Computed values

- Pd (Fm-3m): r2SCAN energy of formation 0.00 eV per atom
- BaCu9Si4 (I4/mcm), (001) surface: r2SCAN adsorption energy of whole H2 in r2SCAN -0.06 eV
- GaTa₄B (P4/nbm), (332) surface plane: r2SCAN surface energy 2.92 J/m²
- AgAsSe₂ (R3̄m), (011̄5) surface plane: r2SCAN (remark: perhaps lowered by a distortion) surface energy 0.20 J/m²
- Hf₃GaN₂ (P6₃/mmc), (101̄1) surface plane: r2SCAN+rVV10 surface energy 2.22 J/m²
- AuHf (P4/nmm): PBEsol bulk modulus 157 GPa
- Zr5Pb2C3 (R-3m): r2SCAN energy of formation -0.86 eV per atom
- MnIrO4 (Cmmm), neutral O vacancy: r2SCAN change of the net moment by a vacancy -0.19 μB
- Ti15WO32 (P-4m2): r2SCANh volume 11.4 Å³ per atom
- LuIn17Al6O36 (P1): HSE06 theoretical band gap with spin-orbit coupling 3.40 eV
- Sn₂Sc₆O (P3̄m1): r2SCAN density 4.84 g/cm³, energy above competing phases 6 meV/atom, cohesive energy 4.89 eV/atom, states at Fermi level 0.56 per eV per atom
- CaPbB₂O₆ (R3̄), (011̄2) surface plane: r2SCAN surface energy 0.83 J/m²
- InNb₄C₂As (P6̄m2): r2SCAN shear modulus 104 GPa, Young's modulus 261 GPa
- Nb₈Ti₄Zn₃Pb₁₆CaO₄₈ (Cm): r2SCAN volume 13.9 Å³ per atom
- HgBiO₃ (R3): G0W0@r2SCAN theoretical band gap by G0W0 1.61 eV
- ScBr (R3̄m), (0001) surface plane: r2SCAN adsorption energy of OOH by r2SCAN 4.61 eV